GaIn$_2$Mg$_6$ (space group No. 189), neutral Mg vacancy (13-fold site), 27-atom cell, from the pure elements by PET-OMAD-S (machine-learned potential) => formation energy 0.7 eV
Magnéli phase Ti6O11 (space group P-1), F substituting for O (site 1 of 11), 1 in 22 by HSE06 (remark: doubtful: it includes the strain energy of another functional's geometry) => substitution energy 0.2 eV
ordered YAuSi$_{0.25}$Ge$_{0.75}$ (space group No. 8) by r2SCAN (remark: doubtful: the average over energy may be far from the value at the Fermi level itself, and can even change the other way) => density of states within about 0.4 eV of the Fermi level 0.400 states/eV per atom
Si$_2$GeC$_2$ (space group No. 8) by PET-OMat-S (machine-learned potential) => bulk modulus 156 GPa
ordered HfTa$_{0.25}$Nb$_{0.75}$N$_2$ (space group No. 6) by HISS => density of states within about 0.4 eV of the Fermi level 0.165 states/eV per atom
Al$_6$Cu$_3$Co (space group No. 156), Hg substitutional on Al (site 6 of 6), 1 in 18 by AM05 => density of states within about 0.4 eV of the Fermi level 0.220 states/eV per atom
Al$_2$Au$_4$ScMg (space group No. 166), neutral Au antisite on the Al site, 32-atom cell, from the pure elements by r2SCAN => formation energy 0.1 eV
(11$\bar{2}$0) NiPdPtFe surface (space group No. 160), 6.7 Å film by PBEsol => density of states within about 0.2 eV of the Fermi level 1.254 states/eV per atom, spin polarisation near the Fermi level -60.10 %, largest spin moment on one atom 3.114 μB
(11$\bar{2}$0) MoTiC surface (space group No. 160), 7.5 Å film by PBEsol+DMFT => largest lasting moment of a d shell in the paramagnet 0.150 μB, largest instantaneous moment of a d shell 1.757 μB, mass enhancement of the quasiparticles 1.128
(010) Sn$_2$ZnSr surface (space group No. 11), 9.0 Å film by r2SCAN => mean distance to the nearest neighbour 2.861 Å, distance between the film's outermost nuclei 7.503 Å, shortest distance between two atoms 2.641 Å
V5Ru6Si (space group Cmmm), neutral V vacancy (next to 8 Ru and 6 V), 36-atom cell, from the pure elements by PBEsol => formation energy 1.5 eV
ordered MoS$_{0.5}$SeTe$_{0.5}$ (space group No. 187), neutral S vacancy, 36-atom cell, from the pure elements by r²SCAN+rVV10 => formation energy 3.7 eV
CsVSe2 (space group C2/c), (001) surface, 5.3 Å film by r²SCAN+rVV10 => largest spin moment on one atom 1.863 μB
BaMgGa3 (space group I-4m2) by PET-OMAD-S (machine-learned potential) => elastic constant C44 35.46 GPa, Poisson's ratio (Hill average) 0.237, longitudinal speed of sound in a polycrystal 3.830 km/s, transverse speed of sound in a polycrystal 2.249 km/s, elastic Debye temperature 260.8 K
lutetium orthotantalate (space group No. 13) by HSE06 => computed widest gap near the Fermi level 6.084 eV, computed gap between filled and empty levels 6.084 eV
alpha-zirconium(II) iodide, free-standing 2D crystal, 4 layers by rVV10 => ionization energy 4.1 eV
(001) beta-lithium alanate surface, 7.8 Å film by HSE06 => electron affinity 1.8 eV
Sc2ZnAl3 (space group P63/mmc), (10-10) surface, 13.8 Å film by PBEsol => surface energy 1.5 J/m²
YInO3 (space group P63cm) by r²SCAN+rVV10 => formation energy -2.9 eV per atom
CsCo3O6 (space group C2/m), neutral O vacancy (site 1 of 2), 30-atom cell by r2SCAN => mean outward shift of the defect site's first shell of neighbours 0.017 Å, largest shift of a host atom 0.078 Å
Ge$_4$C, thin (11$\bar{2}$0)-oriented layer, about 7 Å thick ({110} on the underlying cubic axes), with Sn for the outermost Ge by HSE06 => work function 4.4 eV
Mo$_4$V$_3$Ta (space group No. 47), Ti substitutional on vanadium (site 1 of 2), 1 in 12 by PBEsol => density of states within about 0.4 eV of the Fermi level 0.865 states/eV per atom
ZnAl5 (space group P2/m) by MACE-MPA-0 (machine-learned potential) => volume 16 Å³ per atom
HfY$_2$As$_3$ (space group No. 12) by r2SCAN => volume 23 Å³ per atom
PtTiS$_3$Se (space group No. 8) by MACE-MPA-0+D3(BJ) (machine-learned potential) => shear modulus (Hill average) 23.19 GPa, Young's modulus (Hill average) 58.94 GPa, Poisson's ratio (Hill average) 0.271
La5In2As (space group I4/mcm) by r2SCAN => lattice constant a 8.799 Å, lattice constant c 12.73 Å
Al$_4$Cu$_2$Ni$_3$Pt (space group No. 156) by EAM (force field) => shear modulus (Hill average) 18.95 GPa, Young's modulus (Hill average) 53.17 GPa, elastic constant C11 125.4 GPa, elastic constant C12 102.2 GPa, elastic constant C13 62.96 GPa, elastic constant C33 121.1 GPa
cubic double perovskite strontium aluminum niobate, In substitutional on Nb, 1 in 4 by MS-PBEl (remark: doubtful: it includes the strain energy of another functional's geometry) => substitution energy 8.7 eV
SrAsH (space group No. 11), Si substitutional on As, 1 in 16 by HSE06 (remark: doubtful) => computed widest gap near the Fermi level 0.553 eV
MgZn5S3Te3 (space group P3m1), neutral Te vacancy (site 3 of 3), 36-atom cell, from the pure elements by MACE-MPA-0 (machine-learned potential) => formation energy 2.3 eV
(11$\bar{2}$0) LuYO$_3$ surface (space group No. 161), 5.7 Å film by PBEsol => electron affinity 2.1 eV
PtRb$_2$As$_2$ (space group No. 63) by r2SCAN => volume 31 Å³ per atom